First-principles data

- amorphous In-Ga-Zn oxide (In:Ga:Zn = 3:2:1), O atom (neighbours Ga at 1.92 Å (which has 3 O), In at 2.13 Å (6 O), In at 2.16 Å (5 O); 3.0 Å from the defect) at an O vacancy (charge 0; the missing O was bonded to 3 In and 1 Ga; nearest metals Ga at 1.4 Å, In at 1.8 Å, In at 2.3 Å, In at 2.9 Å and Ga at 3.7 Å), 1 eV broadening, energy scale calibrated to ZnO's measured peak: r2SCAN with half a core hole (remark: such values missed their lab check; a learned potential made the glass; the structure isn't a minimum in HSE06) X-ray absorption onset E_onset at the O K edge (0.25 Mb criterion) 531.32 eV, center of gravity of the O K-edge absorption from 528 to 548 eV 538.45 eV, 1st peak energy in O K-XANES (of 3 peaks) 533.5 eV, O K-edge photoabsorption peak location (no. 2 of 3) 536.1 eV, O K-edge XAS peak energy E_peak (3rd of 3) 538.3 eV
- third transition state for Al–Sb bond cleavage in Al(OH)2(H2O)-SbH2 (AlSb cluster model) by HCl in water, 3 further explicit waters, etchant at 1 mol/L, its parts already together, a path on which the metal first binds the new group; at this point: H transfer: ωB97M-V/SMD//B3LYP-D4 partial charge on the leaving antimony from intrinsic atomic orbital analysis -0.14 e
- the reaction Ru(PhEt)(chd)* → Ru(chd)* + PhEt* on Ru(0001) precovered with 7.5 O per nm², 1.59 nm² cell, PhEt: ethylbenzene, chd: 1,3-cyclohexadiene: optB88-vdW//rev-vdW-DF2 (remark: the same calculation in rev-vdW-DF2 missed its lab check on clean surfaces' barriers) intrinsic activation energy of the surface step, from the adsorbed reactant 1.22 eV
- MoBr(ads) → Mo(ads) + Br(ads) on Mo3Si(110) (Si termination) with 14.8 Si nm⁻² preadsorbed, 1.35 nm² surface supercell: harmonic transition-state theory on optB88-vdW//rev-vdW-DF2 (remark: the same calculation in rev-vdW-DF2 missed its lab check on clean surfaces' barriers; the surface itself rearranges; the layer has a lower arrangement that the search missed; the layer rearranges into a higher form than its reference, and a lower one may exist) lg(k_fwd/s⁻¹) at 200 °C 3.6, lg(k_fwd/s⁻¹) at 300 °C 5.1, lg(k_fwd/s⁻¹) at 400 °C 6.1, log10 of the reverse reaction rate per site in s⁻¹ at unit coverages and 300 °C 10.8
- amorphous indium-zinc oxide (1:3 In:Zn), O atom (bonded to 4 Zn; 2.80 Å from the defect) at interstitial H (charge -1; as H on metal; nearest metals Zn at 1.7 Å, Zn at 1.8 Å, Zn at 2.4 Å, Zn at 3.0 Å and Zn at 3.3 Å): r2SCAN (remark: such values missed their lab check; a learned potential made the glass; it may ionize in a larger cell; usually not the lowest form at this charge) ¹⁷O quadrupole coupling constant (C_Q) -2.79 MHz, EFG asymmetry parameter η 0.87
- amorphous indium-gallium oxide (1:1 In:Ga), O atom (bonded to 3 In and 1 Ga; 3.11 Å from the defect) at an O vacancy with one H 2.1 Å away (charge -1; as H on metal; the missing O was bonded to 1 In and 2 Ga; the metals nearest to the vacant site are Ga at 1.4 Å, In at 1.7 Å, Ga at 2.5 Å, Ga at 3.4 Å and Ga at 3.4 Å): HSE06 on r2SCAN geometries (remark: such values missed their lab check; a learned potential made the glass; the structure isn't a minimum in HSE06; metals trap two of the electrons, and in HSE06 such forms are almost never as stable as charge +1; the sign means little, as η is near 1) ¹⁷O quadrupole coupling constant (C_Q) -1.31 MHz
- zinc-blende ZnS (F-43m), Ag on Zn's site, net spin 2 μB at charge +1 and 1 μB at charge 0: HSE06 (remark: such energies were too low in their lab check) vertical emission energy for recombination of a conduction band electron with the defect in charge state +1 3.16 eV, vertical optical ionization energy, hole to the valence band, initial charge state +1 0.21 eV
- BAs (F-43m) with 6.25% of the As atoms replaced by Si (2.3×10²¹ cm⁻³), regularly spaced neutral dopants, constrained to the pristine r2SCAN cell, no SO coupling: r2SCAN (remark: not checked against measurements) hole Fermi energy (Ev − EF) with the acceptors replaced by host atoms and their holes compensated by jellium 0.593 eV
- amorphous InGaZn4O7 capped with amorphous Al2O3, Zn atom (bonded to 3 O at 2.00 to 2.05 Å and 1 Zn at 2.78 Å; 1.7 Å from the defect's centre; 1.4 Å into the amorphous InGaZn4O7 from the interface) at an O vacancy (charge 0; 2.2 Å into the amorphous InGaZn4O7 from the interface) in a stack: PBEsol ΔSCF on HSE06 geometries (remark: atoms' shifts narrowly missed their lab check; one small model of the interface) Zn 2p CLS vs. mean BE inside defect-free a-InGaZn4O7 0.44 eV, Zn 2p initial-state shift with respect to the average binding energy in the interior of the amorphous InGaZn4O7 without the defect 0.93 eV, final-state contribution to the Zn 2p core-level shift relative to the mean line inside defect-free amorphous InGaZn4O7 -0.49 eV
- pristine β-Ga2O3(010), B atom (in B2H5; bonded to 3 H and B, and to O of the surface) of reacted B2H6 (split into B2H5 (on O) and H (on Ga)), adsorbed at an areal density of 0.73/nm²: r2SCAN+rVV10 (remark: the surface is metastable, as it has a lower form; other products may be lower) B-H bond length (min) 1.19 angstrom, B-H bond length (max) 1.38 angstrom, length of the B–B bond 1.75 angstrom, boron–oxygen bond distance to the surface 1.39 angstrom, z coordinate relative to the highest non-hydrogen atom of the slab without adsorbate 2.1 angstrom
- amorphous In-Ga oxide (In:Ga = 1:5), O atom (neighbours Ga at 1.85 Å (which has 4 O), Ga at 1.91 Å (5 O), Ga at 2.10 Å (5 O); 2.45 Å from the defect) at interstitial H (charge -1; as H on metal; nearest metals Ga at 1.5 Å, Ga at 2.6 Å, Ga at 2.7 Å, In at 2.8 Å and Ga at 3.1 Å): r2SCAN ΔSCF (remark: not checked against measurements; a learned potential made the glass; usually not the lowest form at this charge; includes a lasting rearrangement of the glass; without the cell's charged background, about 0.2 eV higher per unit of positive charge) XPS chemical shift ΔEb of the O 1s level relative to its mean in the defect-free film -0.66 eV
- OH/H-terminated Ge(100)-(2×1) (one of each per dimer, all OH on the same side of the dimer row), C atom (in C2H4; bonded to 2 H and C, and to Ge of the surface; one of 2 alike) of reacted C2H4 (inserted into a surface Ge-Ge bond), adsorbed at an areal density of 0.78/nm²: r2SCAN ΔSCF on r2SCAN+rVV10 geometries (remark: not checked against measurements; other products may be lower) C 1s BE shift (reference: C attached to C and 2 H in C2H4 vapor) -1.95 eV, C 1s BE shift due to initial-state effects (ref. C bound to 2 H and C in C2H4 vapour) 0.76 eV, ΔBE_final-state(C 1s) vs. C bonded to 2 H and C in C2H4(g) -2.71 eV
- α-Al2O3, Nb substituting for Al, charge -1, spin 3/2, about C3 symmetry, nucleus: Al with 6 O at 1.81 to 1.98 Å, 3.55 Å from the atom with the most spin, mean of 3 alike: HSE06 ²⁷Al quadrupolar coupling constant -4.51 MHz, EFG asymmetry parameter η 0.55, atomic spin population (Voronoi partitioning) 0.004 electrons, site-projected net spin of s character (PAW sphere) 0.002 electrons, l = 1 component of the spin population in the atom's PAW sphere 0.002 electrons, d contribution to the site's PAW-sphere spin magnetisation 0.001 electrons
- zinc-blende SiGe, Mn substituting for Si, an ordered alloy, charge -1, spin 2, about Cs symmetry, nucleus: Ge with 3 Si at 2.37 to 2.38 Å and 1 Mn at 2.46 Å, 2.46 Å from the atom with the most spin: PBEsol on HSE06 geometries (remark: may be spin-contaminated) atomic spin population (Voronoi partitioning) 0.044 electrons
- α-PbO2 form of TiO2 co-doped on the Ti sublattice with 1 Ga and 1 P per 8 formula units, stress-free C2 structure, lowest-energy arrangement identified: r2SCAN+rVV10 (remark: not checked against measurements; the α-PbO2-type cell's phonons weren't tested) average length of the bonds to titanium 1.935 angstrom, effective co-ordination number of titanium 5.6, average length of the bonds to gallium 1.985 angstrom, effective co-ordination number of gallium 5.8, average length of the bonds to phosphorus 1.722 angstrom, effective co-ordination number of phosphorus 5.7
- rutile TiO2 (P42/mnm), Ga on Ti's site next to interstitial H, charge -1, spin 1/2, about C1 symmetry, nucleus: Ti with 6 O at 1.95 to 2.04 Å, with the most spin: DD-PBE0 on HSE06 geometries atomic spin population (Voronoi partitioning) 0.591 electrons